We ran r2SCAN+rVV10 on the Pt monomer on monolayer MoTe2 and found that its nearest-neighbor Te distance at the saddle point of the minimum-barrier hop is 2.49 Å, its height above the topmost atom of the clean surface at the saddle point of the lowest-barrier hop is 1.70 Å, its Bader charge in the transition state (TS) of the easiest hop is -0.38 e and its size of the adatom's Hirshfeld spin moment at the activated state of the easiest hop is 0.00 Bohr magnetons.